DFT results

HSE06 predicts that an O vacancy with added H near the interface of amorphous HfO2 on amorphous Al2O3 (0.1 Å into the amorphous Al2O3 from interface 1) (remark: one site in one model; shallow levels aren't counted; the passivant doesn't stay bonded at the defect; its depth differs with its charge) has a stable charge with the Fermi level at the VBM of amorphous HfO2 of 3 e and a stable charge with the Fermi level at the CBM of amorphous HfO2 of -1 e.